First-principles data

## P substituting for Sc at the Σ3 (112)[1-10] symmetric tilt grain boundary in L12 Al3Sc, substituting for Sc 1.6 Å from the boundary plane, one solute atom per 1.64 nm²
r2SCAN results
remark: not checked against measurements; the solute relaxes over 1 Å off that site
segregation energy from a substitutional site in bulk Al3Sc (negative if bound): -0.98 eV

## Sc-site Si at the commensurate Al3Sc(111)/TiN(111) heterointerface, N-terminated on the TiN side, one solute atom per 0.87 nm², matched at 1:4 surface cells, rotated by 0°, TiN strained by -3.4% and -3.4%
r2SCAN results
remark: not checked against measurements; an idealized interface, with no sites tried inside the TiN
segregation energy from a substitutional site in bulk Al3Sc (negative if bound) (most stable site): -0.79 eV